1. MoCl5 adsorbed on the bare (111) facet of Rh, non-dissociative adsorption, θ = 1.01 nm⁻²: r2SCAN+rVV10 (remark: the clean slab may have lower forms) shortest Mo-Rh bond length between adsorbate and surface 2.42 Å, shortest Cl-Rh bond length between adsorbate and surface 2.36 Å, largest Δr(Mo–Cl) upon adsorption 0.354 Å